| Formula | System | Functional | Remark | Thermochemical threshold energy at 0 K [eV] |
|---|---|---|---|---|
| gas-phase dissociative ionization e⁻ + Sn(Me-amd)2 → Sn(Me-amd)⁺ + Me-amd + 2 e⁻ | Me-amd: N,N'-dimethylacetamidinato | PBE0-D3(BJ)//ωB97X-D3(BJ) | not checked against measurements | 8.65 |
| the gas-phase dissociative ionization e⁻ + MoF2Cl4 → MoFCl4 + F⁺ + 2 e⁻ | - | CCSD(T)//ωB97X-D3(BJ) | not checked against measurements; some of this molecule's thresholds have a large triples correction | 20.23 |
| gas-phase dissociative ionization e⁻ + LaH(tBu)2 → La(tBu)2 + H⁺ + 2 e⁻ | - | PBE0-D3(BJ)//ωB97X-D3(BJ) | not checked against measurements | 16.42 |
| gas-phase dissociative electron attachment e⁻ + BH(iPr)2 → B(iPr)2⁻ + H | - | B2GP-PLYP-D3(BJ)//ωB97X-D3(BJ) | not checked against measurements | 4.19 |
| gas-phase dissociative electron attachment e⁻ + SiCl3(StBu) → SiCl2(StBu) + Cl⁻ | - | CCSD(T)//ωB97X-D3(BJ) | not checked against measurements | 1.09 |
| gas-phase dissociative ionization e⁻ + ScCl2(OtBu) → ScCl(OtBu)⁺ + Cl + 2 e⁻ | - | CCSD(T)//ωB97X-D3(BJ) | not checked against measurements | 11.52 |
| gas-phase dissociative electron attachment e⁻ + Sb(SiMe3)Cl2 → Sb(SiMe3)Cl⁻ + Cl | - | r2SCAN-D4//ωB97X-D3(BJ) | not checked against measurements | 1.68 |
| TaCl4⁻ + NiPr2 channel of dissociative attachment to TaCl4(NiPr2) in the gas phase | - | ωB97M-V//ωB97X-D3(BJ) | not checked against measurements; a ground state's spin is unsure | 1.27 |
| gas-phase dissociative ionization e⁻ + SeCl(NHtBu) → SeCl⁺ + NHtBu + 2 e⁻ | - | CCSD(T)//ωB97X-D3(BJ) | not checked against measurements | 11.91 |
| the gas-phase ion-pair formation e⁻ + GeMe2(NMe2) → GeMe2⁻ + NMe2⁺ (rearranged) + e⁻ | - | B2GP-PLYP-D3(BJ)//ωB97X-D3(BJ) | not checked against measurements | 7.33 |
| gas-phase dissociative ionization e⁻ + YH(NEtMe)2 → Y(NEtMe)2⁺ (rearranged) + H + 2 e⁻ | - | PBE0-D3(BJ)//ωB97X-D3(BJ) | not checked against measurements | 7.76 |
| gas-phase dissociative ionization e⁻ + Fe(chd)(CO)3 → Fe(CO)3⁺ + chd + 2 e⁻ | chd: 1,3-cyclohexadiene | B2GP-PLYP-D3(BJ)//ωB97X-D3(BJ) | not checked against measurements | 11.14 |
| gas-phase dissociative electron attachment e⁻ + SbMe2(OiPr) → SbMe(OiPr) + CH3⁻ | - | r2SCAN-D4//ωB97X-D3(BJ) | not checked against measurements | 2.41 |
| gas-phase ion-pair formation e⁻ + GaBr3(OMe2) → GaBr2(OMe2)⁺ + Br⁻ + e⁻ | - | CCSD(T)//ωB97X-D3(BJ) | not checked against measurements | 6.95 |
| the gas-phase dissociative ionization e⁻ + Ge(MeCp)2 → Ge(MeCp) + MeCp⁺ + 2 e⁻ | - | PBE0-D3(BJ)//ωB97X-D3(BJ) | not checked against measurements; a ground state's spin is unsure | 10.57 |
| OAc⁻ formation from SiF3(OAc) by gas-phase DEA with loss of neutral SiF3 | - | CCSD(T)//ωB97X-D3(BJ) | not checked against measurements | 2.24 |